DFT results

Task: estimate the LAK result for NiCoS2 (P-4m2) (remark: not the ground state).
Answer: total magnetic moment per atom 0.65 μ_B/atom